Computed values

formula, system, method, remark, result
(101) face of alpha-cristobalite SiO₂ carrying 4.9 hydroxyls per square nanometre as single silanols, "C atom (in a molecule with no bond to the surface; bonded to 2 H and 2 C) of intact adsorbed EtCOOH, adsorbed at an areal density of 0.61/nm²", r2SCAN ΔSCF on r2SCAN+rVV10 geometries, not checked against measurements, core-level C 1s binding-energy shift (relative to C bonded to 2 H and 2 C in gaseous EtCOOH) -0.31 eV; initial-state part of the C 1s shift (relative to C bonded to 2 H and 2 C in gaseous EtCOOH) 0.38 eV; final-state (screening) part of the C 1s shift (relative to C bonded to 2 H and 2 C in gaseous EtCOOH) -0.69 eV
Ru(0001)-(2×2) with 0.25 ML of O in hcp sites, "C atom (in C14H17Ru; bonded to 2 H and 2 C; one of 2 alike) of the adsorbed product of the step Ru(EtCp)2 → C14H17Ru* + H* (Ru(EtCp)2 dissociates at a C-H bond of an ethyl's CH3), adsorbed at an areal density of 0.99/nm²", r2SCAN ΔSCF on r2SCAN+rVV10 geometries, not checked against measurements; the product may have lower forms, "core-level C 1s binding-energy shift (relative to C bonded to 2 H and 2 C in gaseous Ru(EtCp)2, after adding the adsorbate-free surface's work function) -0.48 eV; initial-state part of the C 1s shift (relative to C bonded to 2 H and 2 C in gaseous Ru(EtCp)2, after adding the adsorbate-free surface's work function) 1.08 eV; final-state (screening) part of the C 1s shift (relative to C bonded to 2 H and 2 C in gaseous Ru(EtCp)2, after adding the adsorbate-free surface's work function) -1.56 eV"